When the reaction Si-O + H2S → Si-SH + H-O of one molecule with one Si-O bond in non-crystalline HfSiO4 (one 1.61 Å target bond screened for a low TS and a low product, attacked Si coordinated by 4 O, leaving O coordinated by 1 Si and 1 Hf at 137° to the bond) is calculated with r2SCAN+rVV10 (remark: this method missed its lab check on reaction energies; a learned potential made the glass; other bonds change too; the search is unsure in glasses with a metal; the attacked bond doesn't fully break), the reaction free energy (25 °C, 1 bar of each gas) is 0.43 eV, the reaction free energy (400 °C, 1 bar of each gas) is 1.04 eV and the reaction free energy (900 °C, 1 bar of each gas) is 1.80 eV.
We ran DD-PBE0 on HSE06 geometries on an As–Se defect pair (As_{Si}–Se_{Si}) in diamond cubic silicon (space group Fd-3m) (charge 0, spin 1/2, about C3v symmetry, nucleus: Si with 4 Si at 2.35 to 2.36 Å, 3.86 Å from the atom with the most spin, mean of 3 alike) (remark: probably depends on the cell's size; the isotropic part lacks core polarization) and found that its Si-29 contact hyperfine constant is -14.6 MHz and its anisotropic HF interaction constant b for ²⁹Si (defined by A∥ = a + 2b) is -0.69 MHz.